First-principles data

[scalar-relativistic r2SCAN] isolated neutral K–Kr atom pair, lowest electronic state found, positive if the Kr end is positive: dipole moment (1.2 Å apart) = 0.63 D, dipole moment (1.3 Å apart) = 0.21 D, dipole moment (1.4 Å apart) = -0.63 D, dipole moment (1.5 Å apart) = -1.07 D, dipole moment (1.6 Å apart) = -0.91 D, dipole moment (1.8 Å apart) = -0.16 D
[ωB97X-D3(BJ)] gaseous Si(CH3)(OSiH3)2(OSiCl2(CH2CH2CH3)): dipole moment = 2.05 D
[ωB97X-D3(BJ)] gaseous Hf(CH3O)(MeCp)2(NH2): dipole moment = 1.20 D
[PBE0-D3(BJ)] gaseous YI: dipole moment = 3.21 D, HOMO energy = -4.81 eV, calculated HOMO-LUMO gap = 2.76 eV, zero-point energy = 1.3 kJ/mol, standard entropy at 298 K = 263 J/(mol K), harmonic wavenumber of the strongest infrared band = 210 cm-1
[rev-vdW-DF2] gaseous Y(C2H12B2N)3(thf) (C2H12B2N has SMILES [BH3-][N+]([BH3-])(C)C), from the crystal with space group Pca21, 8 formula units per primitive cell: dipole moment = 4.16 D, mean Y-O bond length = 2.478 Å, mean Y-B bond length = 2.774 Å
[scalar-relativistic r2SCAN] isolated neutral He–Cs atom pair, lowest electronic state found, positive if the Cs end is positive: dipole moment (0.8 Å apart) = 1.41 D, dipole moment (0.9 Å apart) = 2.23 D, dipole moment (1 Å apart) = 2.71 D, dipole moment (1.1 Å apart) = 2.94 D, dipole moment (1.2 Å apart) = 2.93 D, dipole moment (1.3 Å apart) = 2.70 D
[PBE0-D3(BJ)] gaseous HfCl3Br: dipole moment = 0.15 D, HOMO energy = -9.20 eV, calculated HOMO-LUMO gap = 7.06 eV, zero-point energy = 11.5 kJ/mol, standard entropy at 298 K = 389 J/(mol K), harmonic wavenumber of the strongest infrared band = 394 cm-1
[rev-vdW-DF2] gaseous Ti(C9H15N2)(C5H4tBu)Cl2 (C9H15N2 has SMILES CC(C)c1cc(C(C)C)[n-]n1), from the crystal with space group C2/c, 4 formula units per primitive cell: dipole moment = 4.37 D, mean Ti-Cl bond length = 2.276 Å, mean Ti-N bond length = 2.031 Å, mean Ti-C bond length = 2.379 Å